Relaxed structures from a DFT study of P substituting for Si at the coincidence interface of tetragonal WSi2(110) with Si-terminated 3C-SiC(111)

They can include metastable forms and reference structures, such as a clean host or a free molecule. Learned potentials proposed many of the starting structures, and made any amorphous part.

A periodic cell (C36PSi83W24), relaxed in r2SCAN with the first 30 atoms held:
144
Lattice="9.0288 0 0 4.4595 7.8506 0 -0.4558 -0.2653 24.1476" pbc="T T T"
Si -0.055 -0.036 20.827
Si 7.448 2.585 20.827
Si 1.467 2.605 20.884
Si 4.468 2.589 20.877
Si 2.936 5.221 20.877
Si 5.922 5.197 20.877
Si 2.953 -0.04 21.004
Si 5.972 -0.029 20.993
Si 8.93 5.203 21.004
C 8.975 1.719 21.373
C 4.418 4.322 21.438
C 2.96 1.753 21.627
C 5.986 1.76 21.574
C 7.391 4.273 21.568
C 10.493 4.323 21.627
C 5.844 6.931 21.568
C 8.92 6.942 21.581
C 11.993 6.951 21.574
Si 8.912 1.683 23.246
Si 4.374 4.296 23.319
Si 4.36 1.635 23.593
W 6.633 2.965 23.634
Si 11.082 5.598 23.593
W 4.332 6.918 23.634
Si 2.108 0.339 23.692
Si 6.671 0.378 23.738
W 2.113 2.98 23.669
Si 8.842 4.28 23.692
Si 6.616 5.601 23.697
W 8.863 6.909 23.809
Si 1.452 2.595 1.692
Si 5.958 2.608 1.725
Si 3.677 3.89 1.691
Si 8.196 3.87 1.746
Si 3.689 6.507 1.725
Si 5.892 7.829 1.745
W 3.71 1.278 1.806
W 8.225 1.282 1.815
W 5.934 5.203 1.79
W 10.451 5.208 1.805
Si 8.184 6.513 1.811
Si 10.44 7.826 1.809
Si 2.589 0.633 4.029
Si 7.116 0.636 4.031
Si 4.825 1.931 4.029
Si 9.344 1.932 4.039
W 2.564 3.242 4.038
W 7.077 3.246 4.046
Si 4.818 4.553 4.018
Si 9.337 4.552 4.029
Si 7.047 5.85 4.022
Si 11.57 5.854 4.028
W 4.797 7.164 4.046
W 9.311 7.168 4.069
Si 1.454 -0.032 6.306
Si 5.974 -0.029 6.324
W 3.707 1.283 6.303
W 8.228 1.282 6.304
Si 1.447 2.591 6.317
Si 5.966 2.578 6.297
Si 3.668 3.883 6.278
Si 8.199 3.892 6.307
W 5.921 5.194 6.314
W 10.455 5.201 6.303
Si 3.668 6.527 6.297
Si 8.198 6.52 6.309
W 2.577 3.248 8.55
W 7.06 3.251 8.524
P 4.821 4.554 8.541
Si 7.113 5.888 8.546
W 4.794 7.145 8.524
Si 2.588 0.643 8.604
Si 7.117 0.635 8.636
Si 4.836 1.903 8.608
Si 9.355 1.938 8.638
Si 9.346 4.544 8.604
Si 11.552 5.877 8.608
W 9.326 7.176 8.556
W 5.925 5.196 10.609
Si 1.464 -0.042 10.817
W 3.713 1.277 10.822
W 8.222 1.279 10.797
Si 5.966 2.608 10.847
Si 8.195 3.905 10.818
W 10.453 5.209 10.822
Si 3.695 6.511 10.847
Si 8.172 6.505 10.835
Si 3.657 3.876 10.877
Si 5.975 -0.029 11.028
Si 1.439 2.586 11.117
Si 5.945 5.211 13.152
Si -0.075 0.026 13.271
Si 3.029 0.051 13.286
Si 4.401 2.517 13.268
Si 7.491 2.539 13.272
Si 2.84 5.2 13.268
Si 9.047 5.224 13.286
Si 5.979 -0.023 13.367
Si 1.446 2.593 13.459
C 4.419 4.323 13.83
C 7.478 4.334 13.85
C 5.939 6.978 13.849
C 5.957 1.726 13.954
C 8.968 1.716 14.047
C 11.949 6.943 13.954
C 8.942 6.955 13.984
C 2.946 1.725 14.079
C 10.461 4.326 14.08
Si 5.957 1.72 15.841
Si 4.431 4.33 15.763
Si 7.465 4.337 15.789
Si 11.943 6.946 15.842
Si 5.936 6.965 15.788
Si 2.959 1.719 15.921
Si 8.968 1.716 15.906
Si 10.463 4.34 15.921
Si 8.937 6.953 15.863
C 5.945 3.475 16.428
C 4.435 6.069 16.428
C 1.454 0.833 16.513
C 4.471 0.835 16.528
C 7.454 0.834 16.491
C 2.96 3.474 16.509
C 8.949 3.469 16.513
C 7.432 6.077 16.471
C 10.441 6.09 16.528
Si 5.945 3.466 18.327
Si 4.428 6.073 18.327
Si 1.455 0.839 18.385
Si 4.464 0.827 18.415
Si 7.456 0.835 18.366
Si 2.954 3.47 18.373
Si 8.954 3.467 18.385
Si 7.436 6.079 18.387
Si 10.431 6.088 18.415
C -0.057 -0.041 18.962
C 1.455 2.598 19.003
C 4.454 2.578 19.002
C 7.442 2.586 18.962
C 2.919 5.215 19.002
C 5.931 5.203 18.989
C 2.946 -0.03 19.073
C 5.976 -0.026 19.081
C 8.936 5.192 19.073

A slab (C36PSi83W24, net moment 3.7 μB), relaxed in r2SCAN with the first 30 atoms held:
144
Lattice="9.0288 0 0 4.4595 7.8506 0 0 0 34.72" pbc="T T F"
Si 7.448 2.585 14.011
Si 13.433 7.814 14.011
Si 4.469 2.589 14.061
Si 10.497 2.604 14.068
Si 5.922 5.197 14.061
Si 11.966 5.221 14.061
Si 8.931 5.202 14.188
Si 7.412 7.81 14.188
Si 10.431 7.822 14.177
C 8.975 1.719 14.557
C 4.418 4.321 14.622
C 2.96 1.752 14.811
C 5.986 1.759 14.758
C 7.391 4.272 14.752
C 10.493 4.323 14.811
C 5.844 6.931 14.752
C 8.92 6.942 14.765
C 11.994 6.95 14.758
Si 8.912 1.682 16.43
Si 4.374 4.296 16.503
Si 4.36 1.635 16.777
W 6.633 2.964 16.818
Si 11.082 5.598 16.777
W 4.332 6.918 16.818
Si 2.108 0.339 16.876
Si 6.671 0.378 16.922
W 2.113 2.98 16.853
Si 8.843 4.28 16.876
Si 6.616 5.601 16.881
W 8.863 6.908 16.993
P 2.937 3.459 4.746
Si 10.416 7.813 6.436
Si 7.472 2.619 6.455
Si 1.576 2.667 6.499
Si 4.338 2.667 6.479
Si 2.94 5.069 6.479
Si 4.447 7.817 6.455
Si 2.984 -0.001 6.574
Si 5.94 5.207 6.556
Si 8.98 5.209 6.574
C 5.924 1.743 6.992
C 9.023 1.747 7.005
C 11.949 6.904 6.992
C 7.461 4.339 7.139
C 5.936 6.958 7.14
C 2.966 1.707 7.248
C 4.466 4.349 7.225
C 10.456 4.35 7.248
C 8.946 6.957 7.161
Si 5.944 1.725 8.962
Si 8.995 1.73 8.972
Si 7.457 4.336 9.045
Si 11.943 6.931 8.962
Si 5.932 6.957 9.045
Si 2.965 1.713 9.092
Si 4.452 4.341 9.065
Si 10.461 4.346 9.092
Si 8.943 6.955 9.056
C 7.469 0.842 9.557
C 1.448 0.848 9.672
C 4.479 0.84 9.694
C 2.95 3.467 9.696
C 5.953 3.451 9.652
C 8.96 3.454 9.672
C 4.42 6.086 9.652
C 7.441 6.081 9.689
C 10.45 6.093 9.694
Si 7.463 0.838 11.502
Si 5.95 3.452 11.536
Si 4.419 6.083 11.535
Si 1.45 0.848 11.561
Si 4.468 0.83 11.592
Si 2.948 3.466 11.565
Si 8.961 3.456 11.561
Si 7.441 6.081 11.593
Si 10.436 6.089 11.592
C 7.451 2.577 12.134
C 13.428 7.82 12.134
C 4.451 2.575 12.186
C 10.482 2.596 12.184
C 5.93 5.201 12.171
C 8.942 5.186 12.246
C 11.945 5.212 12.186
C 7.405 7.827 12.246
C 10.444 7.829 12.239
Si 10.026 2.33 19.028
Si 3.221 3.625 19.024
W 3.253 1.013 19.134
W 7.768 1.016 19.143
Si 5.501 2.342 19.059
Si 7.74 3.604 19.079
W 5.478 4.939 19.118
W 9.995 4.943 19.134
Si 7.726 6.247 19.143
Si 12.261 6.241 19.059
Si 5.435 7.564 19.079
Si 9.984 7.561 19.142
Si 2.132 0.367 21.361
Si 6.657 0.37 21.362
Si 4.367 1.668 21.364
Si 8.889 1.668 21.369
W 2.109 2.978 21.37
W 6.622 2.977 21.379
Si 4.359 4.287 21.354
Si 8.879 4.287 21.361
Si 6.59 5.585 21.359
Si 11.114 5.588 21.364
W 4.337 6.902 21.379
W 8.853 6.903 21.398
W 3.254 1.008 23.632
W 7.773 1.019 23.645
Si 5.501 2.324 23.637
Si 10.019 2.326 23.634
Si 3.224 3.626 23.645
Si 7.749 3.631 23.643
W 5.482 4.941 23.623
W 9.991 4.946 23.632
Si 7.731 6.25 23.645
Si 12.244 6.25 23.637
Si 5.463 7.559 23.643
Si 9.977 7.557 23.651
W 2.133 2.991 25.836
Si 6.658 0.37 25.945
Si 4.365 1.664 25.937
W 6.618 2.982 25.871
Si 4.35 4.282 25.906
Si 6.608 5.596 25.907
Si 11.11 5.588 25.937
W 4.34 6.896 25.871
W 8.855 6.904 25.886
Si 2.112 0.394 25.961
Si 8.904 1.678 25.966
Si 8.892 4.256 25.961
W 5.461 4.929 28.017
W 3.242 0.998 28.086
W 7.779 1.023 28.079
W 9.976 4.941 28.086
Si 5.513 2.366 28.192
Si 3.183 3.603 28.188
Si 7.677 3.646 28.225
Si 7.709 6.237 28.189
Si 12.287 6.239 28.192
Si 5.44 7.489 28.225
Si 9.956 7.545 28.182

A slab (C36PSi83W24, net moment 8.7 μB), relaxed in r2SCAN with the first 30 atoms held:
144
Lattice="9.0288 0 0 4.4595 7.8506 0 0 0 34.72" pbc="T T F"
Si 7.448 2.585 14.011
Si 13.433 7.814 14.011
Si 4.469 2.589 14.061
Si 10.497 2.604 14.068
Si 5.922 5.197 14.061
Si 11.966 5.221 14.061
Si 8.931 5.202 14.188
Si 7.412 7.81 14.188
Si 10.431 7.822 14.177
C 8.975 1.719 14.557
C 4.418 4.321 14.622
C 2.96 1.752 14.811
C 5.986 1.759 14.758
C 7.391 4.272 14.752
C 10.493 4.323 14.811
C 5.844 6.931 14.752
C 8.92 6.942 14.765
C 11.994 6.95 14.758
Si 8.912 1.682 16.43
Si 4.374 4.296 16.503
Si 4.36 1.635 16.777
W 6.633 2.964 16.818
Si 11.082 5.598 16.777
W 4.332 6.918 16.818
Si 2.108 0.339 16.876
Si 6.671 0.378 16.922
W 2.113 2.98 16.853
Si 8.843 4.28 16.876
Si 6.616 5.601 16.881
W 8.863 6.908 16.993
Si 4.46 2.591 6.5
Si 7.47 2.596 6.519
Si 10.482 2.596 6.518
Si 5.953 5.215 6.507
Si 8.958 5.214 6.513
Si 11.963 5.213 6.5
Si 7.436 7.828 6.513
Si 10.441 7.826 6.509
Si 13.454 7.827 6.519
C 2.962 1.72 7.138
C 5.965 1.719 7.133
C 8.979 1.72 7.139
C 4.446 4.337 7.112
C 7.456 4.34 7.141
C 10.465 4.34 7.138
C 5.935 6.954 7.141
C 8.941 6.954 7.145
C 11.948 6.952 7.133
Si 2.961 1.717 9.036
Si 5.96 1.715 9.031
Si 8.976 1.719 9.038
Si 4.443 4.336 9.01
Si 7.455 4.34 9.04
Si 10.463 4.34 9.036
Si 11.943 6.949 9.031
Si 5.934 6.952 9.04
Si 8.938 6.952 9.043
C 5.945 3.463 9.648
C 4.426 6.072 9.648
C 1.459 0.846 9.667
C 4.463 0.838 9.685
C 7.467 0.841 9.655
C 2.947 3.465 9.654
C 8.964 3.465 9.667
C 7.442 6.081 9.689
C 10.441 6.08 9.685
Si 7.463 0.839 11.543
Si 2.946 3.465 11.542
Si 5.946 3.46 11.534
Si 4.424 6.075 11.534
Si 1.458 0.847 11.559
Si 4.459 0.829 11.589
Si 8.964 3.464 11.559
Si 7.442 6.081 11.593
Si 10.431 6.082 11.589
C 7.451 2.586 12.139
C 13.436 7.815 12.139
C 4.448 2.577 12.179
C 10.484 2.597 12.177
C 5.933 5.203 12.176
C 11.945 5.209 12.179
C 10.436 7.824 12.243
C 8.94 5.187 12.251
C 7.405 7.825 12.251
Si 10.026 2.331 19.026
Si 3.22 3.625 19.024
W 3.252 1.014 19.135
W 7.767 1.016 19.144
Si 5.501 2.343 19.058
Si 7.739 3.605 19.079
W 5.477 4.939 19.119
W 9.994 4.943 19.136
Si 7.726 6.247 19.144
Si 12.261 6.242 19.058
Si 5.434 7.564 19.079
Si 9.982 7.561 19.142
Si 2.132 0.367 21.359
Si 6.655 0.37 21.358
Si 4.368 1.668 21.361
Si 8.886 1.669 21.368
W 2.108 2.979 21.377
W 6.62 2.979 21.381
Si 4.359 4.289 21.353
Si 8.878 4.289 21.359
Si 6.587 5.586 21.359
Si 11.113 5.591 21.362
W 4.337 6.901 21.381
W 8.852 6.904 21.402
W 3.249 1.017 23.641
W 7.764 1.016 23.639
Si 5.5 2.325 23.639
Si 10.019 2.328 23.634
Si 3.228 3.631 23.628
Si 7.741 3.63 23.636
W 5.478 4.941 23.639
W 9.994 4.94 23.641
Si 7.729 6.251 23.648
Si 12.243 6.252 23.639
Si 5.456 7.555 23.635
Si 9.974 7.558 23.652
Si 2.128 0.357 25.924
Si 6.65 0.368 25.947
Si 4.362 1.668 25.932
Si 8.879 1.665 25.904
W 2.092 2.971 25.896
W 6.618 2.975 25.883
Si 4.362 4.291 25.918
Si 8.866 4.292 25.924
Si 6.596 5.592 25.93
Si 11.109 5.587 25.932
W 4.332 6.904 25.883
W 8.851 6.904 25.908
W 5.478 4.941 28.048
W 7.811 1.044 28.058
W 3.209 1.053 28.055
W 10.005 4.889 28.055
Si 5.548 2.333 28.229
P 10.098 2.375 28.201
Si 7.662 3.644 28.242
Si 3.269 3.655 28.178
Si 12.274 6.291 28.229
Si 5.428 7.481 28.242
Si 7.785 6.284 28.252
Si 9.941 7.539 28.257

A slab (C36PSi83W24, net moment 8.7 μB), relaxed in r2SCAN with the first 30 atoms held:
144
Lattice="9.0288 0 0 4.4595 7.8506 0 0 0 34.72" pbc="T T F"
Si 7.448 2.585 14.011
Si 13.433 7.814 14.011
Si 4.469 2.589 14.061
Si 10.497 2.604 14.068
Si 5.922 5.197 14.061
Si 11.966 5.221 14.061
Si 8.931 5.202 14.188
Si 7.412 7.81 14.188
Si 10.431 7.822 14.177
C 8.975 1.719 14.557
C 4.418 4.321 14.622
C 2.96 1.752 14.811
C 5.986 1.759 14.758
C 7.391 4.272 14.752
C 10.493 4.323 14.811
C 5.844 6.931 14.752
C 8.92 6.942 14.765
C 11.994 6.95 14.758
Si 8.912 1.682 16.43
Si 4.374 4.296 16.503
Si 4.36 1.635 16.777
W 6.633 2.964 16.818
Si 11.082 5.598 16.777
W 4.332 6.918 16.818
Si 2.108 0.339 16.876
Si 6.671 0.378 16.922
W 2.113 2.98 16.853
Si 8.843 4.28 16.876
Si 6.616 5.601 16.881
W 8.863 6.908 16.993
Si 4.46 2.591 6.5
Si 7.47 2.596 6.519
Si 10.482 2.596 6.518
Si 5.953 5.215 6.507
Si 8.958 5.214 6.513
Si 11.963 5.213 6.5
Si 7.436 7.828 6.513
Si 10.441 7.827 6.509
Si 13.454 7.827 6.519
C 2.962 1.72 7.138
C 5.965 1.719 7.133
C 8.979 1.721 7.139
C 4.446 4.337 7.112
C 7.456 4.34 7.141
C 10.465 4.34 7.138
C 5.935 6.954 7.141
C 8.941 6.954 7.145
C 11.948 6.952 7.133
Si 2.961 1.718 9.036
Si 5.96 1.715 9.031
Si 8.976 1.719 9.037
Si 4.443 4.336 9.01
Si 7.455 4.34 9.039
Si 10.463 4.341 9.036
Si 11.943 6.949 9.031
Si 5.934 6.952 9.039
Si 8.938 6.952 9.043
C 5.945 3.463 9.648
C 4.426 6.072 9.648
C 1.459 0.846 9.667
C 4.463 0.838 9.685
C 7.467 0.841 9.655
C 2.947 3.465 9.654
C 8.964 3.465 9.667
C 7.442 6.081 9.689
C 10.44 6.081 9.685
Si 7.463 0.839 11.543
Si 2.946 3.465 11.542
Si 5.946 3.46 11.534
Si 4.424 6.075 11.534
Si 1.458 0.847 11.559
Si 4.459 0.829 11.589
Si 8.964 3.464 11.559
Si 7.442 6.082 11.593
Si 10.431 6.082 11.589
C 7.451 2.586 12.139
C 13.436 7.815 12.139
C 4.448 2.577 12.178
C 10.484 2.597 12.177
C 5.933 5.203 12.176
C 11.945 5.209 12.178
C 10.437 7.824 12.243
C 8.94 5.188 12.251
C 7.405 7.826 12.251
Si 10.028 2.331 19.026
Si 3.221 3.625 19.023
W 3.254 1.014 19.137
W 7.768 1.017 19.146
Si 5.503 2.343 19.057
Si 7.74 3.605 19.079
W 5.478 4.938 19.122
W 9.995 4.942 19.139
Si 7.728 6.247 19.142
Si 12.261 6.241 19.055
Si 5.436 7.564 19.079
Si 9.983 7.56 19.141
Si 2.137 0.368 21.357
Si 6.659 0.369 21.359
Si 4.37 1.668 21.359
Si 8.889 1.668 21.366
W 2.113 2.976 21.382
W 6.622 2.979 21.387
Si 4.361 4.289 21.355
Si 8.881 4.289 21.359
Si 6.588 5.584 21.358
Si 11.116 5.59 21.362
W 4.339 6.901 21.381
W 8.853 6.906 21.404
W 7.771 1.015 23.645
Si 5.506 2.327 23.638
Si 10.015 2.335 23.632
Si 3.229 3.628 23.636
Si 7.746 3.631 23.639
W 5.48 4.942 23.644
W 10.001 4.942 23.645
Si 7.734 6.239 23.638
Si 12.249 6.252 23.645
Si 5.452 7.55 23.607
Si 9.976 7.557 23.646
W 3.239 1.008 23.667
P 2.163 0.381 25.924
Si 6.659 0.358 25.934
Si 4.411 1.69 25.924
Si 8.87 1.685 25.935
W 2.112 2.953 25.884
W 6.631 2.981 25.887
Si 4.362 4.301 25.932
Si 8.888 4.295 25.932
Si 6.607 5.568 25.936
Si 11.12 5.594 25.931
W 4.362 6.916 25.887
W 8.833 6.917 25.884
W 3.228 1.001 28.003
W 7.768 1.012 28.061
W 5.479 4.942 28.061
W 10.001 4.943 28.054
Si 5.537 2.345 28.23
Si 10.043 2.351 28.24
Si 3.192 3.595 28.229
Si 7.708 3.608 28.23
Si 7.768 6.26 28.239
Si 12.275 6.266 28.221
Si 9.925 7.539 28.229
Si 5.4 7.52 28.284
